Simulation summary

DFT-HSE06 gives C4H14N3O12S2Tb (P-1) (remark: 4f levels left out) a calculated E_g of 4.64 eV.
DFT-HSE06 gives Co1 Cr1 Ti1 (Amm2) a calculated E_g of 0.00 eV.
DFT-r2SCAN gives In2 Mg1 Sr1 (Pnma) a calculated E_g of 0.00 eV.
r2SCAN+rVV10 gives Na3CeU2Se6 (C2/m) a calculated E_g of 0.21 eV.
DFT-HSE06 gives La1 S3 Sb1 (Pnma) a calculated E_g of 1.59 eV.
DFT-HSE06 predicts that Fr1 Nd1 O8 S2 (P-3) (remark: 4f levels left out) has a calculated E_g of 7.13 eV.
DFT-HSE06 gives Cl1 I3 Pa1 (C2/m) a calculated E_g of 2.89 eV.
DFT-r2SCAN gives Ca1 Mg1 O8 S2 (P-3m1) a calculated E_g of 6.57 eV.
DFT-HSE06 gives N1 Se1 Sn1 (P21/c) a calculated E_g of 1.46 eV.
DFT-r2SCAN gives Yb3BiRu4O14 (R-3m) a calculated E_g of 0.00 eV.
DFT-r2SCAN gives B1 Fe1 (I41/amd) a calculated E_g of 0.00 eV. Experiment gives B1 Fe1 (Pnma) a band gap of 0 eV (a metal, no gap).
DFT-HSE06 gives P1 Rb1 Sn1 (P63mc) a calculated E_g of 1.30 eV.